InGaBP3 [P3m1], -1% biaxial strain in the (0001) plane; MACE-MPA-0 (machine-learned potential); V/N 19.1 Å³/atom